Computed values

We ran r²SCAN+rVV10 on monoclinic ordered Sr₂Zn₀.₅Cd₀.₅Bi₂ (space group Cm, no. 8) ((001) in-plane biaxial strain of +3.6%) and found that its volume is 35 Å³ per atom.